Simulation summary

PBEsol+D3(BJ) gives AlB4N3Sb2 (space group Cm) a density of electronic states g(E) within roughly 0.2 eV on either side of the Fermi level of 0.084 states/eV per atom. LAK predicts that Zr3P2S3 (space group P-62m) (-1.5% axial strain along [0001] at fixed cross-section) has a density of electronic states g(E) within roughly 0.2 eV on either side of the Fermi level of 0.142 states/eV per atom. DFT-PBE gives fcc Ir an elastic stiffness constant C44 of 254.7 GPa, a VRH Poisson's ratio of 0.241, a polycrystalline longitudinal elastic wave velocity vl of 5.409 km/s, a transverse sound velocity vt of the polycrystalline aggregate of 3.160 km/s and an elastic-constant Debye temperature TD of 427.7 K. Experimentally, it has a C44 of 263 GPa (fcc), a Poisson's ratio of 0.26 (fcc, 298 K, annealed), a longitudinal speed of sound of 5380 m/s (fcc, 293 K), a transverse speed of sound of 3.14 km/s (cubic, 0 K) and a Debye temperature of 420 K (cubic). DFT-PBE predicts that NiPdSi2 (space group Pmc2_1) has a cell volume per atom of 14 Å³/atom. MACE-MPA-0 (machine-learned potential) predicts that Ti3MoAl8 (space group Imm2) has a G_VRH of 67.86 GPa, a Young's modulus (Voigt–Reuss–Hill average) of 173.5 GPa, a VRH Poisson's ratio of 0.279, a polycrystalline longitudinal elastic wave velocity vl of 7.395 km/s, a transverse sound velocity vt of the polycrystalline aggregate of 4.096 km/s and an elastic-constant Debye temperature TD of 543.9 K. DFT-PBEsol gives Na2ZnBr4 (space group Pnma) (-1.6% biaxial strain in the (001) plane) a hole effective mass mh* harmonically averaged over directions of 1.112 m0, an E_strained − E_unstrained of 1.347 meV per atom and an average in-plane stress (σxx + σyy)/2 (tensile > 0) of -0.360 GPa. DFT-PBEsol predicts that SnGeSi2O8 (space group Pm) has a bulk modulus of 246 GPa. PBE+D3(BJ) predicts that InGaSe2Te (space group R3m) (lattice parameters set to BiGaSe2Te values) has a Fermi-level density of states of 0.340 states/eV per atom.